[r2SCAN with HSE06 band edges] Ir3Si5 in P2_1/c, no. 14, substitutional P on the Si site (P_Si), Wyckoff position 4e (0.45, 0.22, 0.31), at the chemical potential limit most favorable to the defect: ΔEf(q = +1) with the Fermi energy at the VBM = 0.17 eV
[r2SCAN+rVV10 with HSE06 band edges] ordered Cd0.5Zn0.5Se in R3m, no. 160, Se antisite on the Cd site (Se_Cd), growth conditions most conducive to defect formation (remark: further charges may be stable): ΔEf(q = +2) with the Fermi energy at the VBM = 0.82 eV, ΔEf(q = +1) with the Fermi energy at the VBM = 1.02 eV, ΔEf(q = 0) with the Fermi energy at the VBM = 1.51 eV, ΔEf(q = -1) with the Fermi energy at the VBM = 3.02 eV, ΔEf(q = -2) with the Fermi energy at the VBM = 4.45 eV
[r2SCAN+rVV10 with HSE06 band edges] LaSe2 in P21/c, I on Se's site, site 4e at 0.5 0.68 0.38, in the growth that favours it most (remark: further charges may be stable): ΔEf(q = +1) with the Fermi energy at the VBM = 1.12 eV, ΔEf(q = 0) with the Fermi energy at the VBM = 1.78 eV
[r2SCAN+rVV10 with HSE06 band edges] AgGaSiSe4 in I-4, no. 82, Ga-site vacancy (V_Ga), growth conditions most conducive to defect formation (remark: further charges may be stable): ΔEf(q = -3) with the Fermi energy at the VBM = 5.61 eV
[r2SCAN with HSE06 band edges] monoclinic cobalt diarsenide, substitutional Te on the As site (Te_As), Wyckoff position 4e (0.35, 0.63, 0.13), at the chemical potential limit most favorable to the defect: ΔEf(q = +1) with the Fermi energy at the VBM = -0.04 eV, ΔEf(q = 0) with the Fermi energy at the VBM = 0.23 eV
[r2SCAN with HSE06 band edges] strontium hexagallate (SrGa12O19) in P6_3/mmc, no. 194, Ga-site vacancy (V_Ga), Wyckoff position 2a at (0, 0, 0), chemical potentials most favourable to the defect (remark: further charges may be stable; By its imaginary polar vibration the perfect crystal would distort at 0 K, and these numbers are for the undistorted form): ΔEf(q = +1) with the Fermi energy at the VBM = 6.03 eV, ΔEf(q = -1) with the Fermi energy at the VBM = 6.84 eV, ΔEf(q = -2) with the Fermi energy at the VBM = 7.45 eV, ΔEf(q = -3) with the Fermi energy at the VBM = 8.99 eV
[r2SCAN with HSE06 band edges] double perovskite Ba2MgMoO6, interstitial H (H_i), growth conditions most conducive to defect formation (remark: further charges may be stable): ΔEf(q = +1) with the Fermi energy at the VBM = -1.57 eV, ΔEf(q = 0) with the Fermi energy at the VBM = 1.18 eV
[r2SCAN with HSE06 band edges] Ca2V2O7 in C2/m, Ni on V's site, in the growth that favours it most: ΔEf(q = -3) with the Fermi energy at the VBM = 12.79 eV
[r2SCAN with HSE06 band edges] Ag4P2S7 in C2/c, interstitial Li, in the growth that favours it most (remark: further charges may be stable): ΔEf(q = +1) with the Fermi energy at the VBM = 0.04 eV
[r2SCAN+rVV10 with HSE06 band edges] ordered W0.25Mo0.75Se2 in P-6m2, no. 187, Se-site vacancy (V_Se), 2h position, fractional coordinates 1/3, 2/3, 0.44, in the growth environment where the defect forms most easily (remark: further charges may be stable): ΔEf(q = 0) with the Fermi energy at the VBM = 2.06 eV, ΔEf(q = -1) with the Fermi energy at the VBM = 2.94 eV
[r2SCAN with HSE06 band edges] CdSiAsP in I2_12_12_1, no. 24, Cd-site vacancy (V_Cd), growth conditions most conducive to defect formation: ΔEf(q = +2) with the Fermi energy at the VBM = 2.45 eV, ΔEf(q = +1) with the Fermi energy at the VBM = 2.74 eV, ΔEf(q = 0) with the Fermi energy at the VBM = 2.54 eV, ΔEf(q = -2) with the Fermi energy at the VBM = 3.20 eV
[r2SCAN+rVV10 with HSE06 band edges] wurtzite CdSe in P63mc, Cd vacancy, in the growth that favours it most (remark: further charges may be stable): ΔEf(q = +2) with the Fermi energy at the VBM = 1.58 eV, ΔEf(q = 0) with the Fermi energy at the VBM = 2.32 eV, ΔEf(q = -1) with the Fermi energy at the VBM = 2.59 eV, ΔEf(q = -2) with the Fermi energy at the VBM = 3.43 eV
[r2SCAN with HSE06 band edges] SrNiF6 in R-3m, no. 166, substitutional Na on the Sr site (Na_Sr), growth conditions most conducive to defect formation (remark: further charges may be stable): ΔEf(q = 0) with the Fermi energy at the VBM = 2.36 eV, ΔEf(q = -1) with the Fermi energy at the VBM = 3.60 eV
[r2SCAN with HSE06 band edges] Hg2P3Cl in C2/c, no. 15, substitutional Br on the Cl site (Br_Cl), growth conditions most conducive to defect formation: ΔEf(q = 0) with the Fermi energy at the VBM = 0.02 eV
[r2SCAN with HSE06 band edges] Cu2Al2Se3S in C2, S vacancy, in the growth that favours it most: ΔEf(q = +2) with the Fermi energy at the VBM = 1.40 eV, ΔEf(q = 0) with the Fermi energy at the VBM = 2.09 eV, ΔEf(q = -1) with the Fermi energy at the VBM = 3.93 eV, ΔEf(q = -2) with the Fermi energy at the VBM = 6.31 eV, ΔEf(q = -3) with the Fermi energy at the VBM = 9.59 eV
[r2SCAN with HSE06 band edges] stannic selenite (Sn(SeO3)2) in P2_1/c, no. 14, substitutional Cl on the O site (Cl_O), Wyckoff position 4e (0.08, 0.06, 0.74), at the chemical potential limit most favorable to the defect: ΔEf(q = +1) with the Fermi energy at the VBM = -0.65 eV, ΔEf(q = 0) with the Fermi energy at the VBM = 1.93 eV, ΔEf(q = -1) with the Fermi energy at the VBM = 5.50 eV